1. Mg3NiO4 [#65]: r²SCAN+U ΔE to next VB (same spin) 0.00 eV
2. Cu2MnSnSeS3 [#8]: r²SCAN ΔE to next VB (same spin) 0.01 eV
3. post-perovskite NaCoF3: r²SCAN+U ΔE to next VB (same spin) 0.00 eV
4. RbGdCdS3 [#63]: r²SCAN+rVV10 ΔE to next VB (same spin) 0.00 eV
5. GdCrSeO6 [#163]: r²SCAN+U ΔE to next VB (same spin) 0.00 eV
6. PbEuF7 [P21]: r²SCAN ΔE to next VB (same spin) 0.00 eV, separation of the valence-band edges of the two spin channels 1.11 eV
7. Fr2AgAmCl6 [#225]: r²SCAN+rVV10 ΔE to next VB (same spin) 0.02 eV
8. sodium manganese orthophosphate [#63]: r²SCAN+U ΔE to next VB (same spin) 0.29 eV
9. Cs3RuO3 [#63]: r²SCAN+rVV10 ΔE to next VB (same spin) 0.00 eV
10. AgFe3(SO4)2(OH)6 [R-3m]: r²SCAN+U ΔE to next VB (same spin) 0.00 eV
11. ZrV4S8 [P63/mmc]: r²SCAN ΔE to next VB (same spin) 0.00 eV
12. Cs3Sc2NpTe6 [#12]: r²SCAN+rVV10 ΔE to next VB (same spin) 0.14 eV